[Y(H₂O)₈]3+ cation in aqueous media, square antiprismatic, singlet; ωB97M-V/SMD//B3LYP-D4 with no outer waters; lowest Wiberg bond order from Y to water: 0.31; highest Wiberg bond order from Y to water: 0.32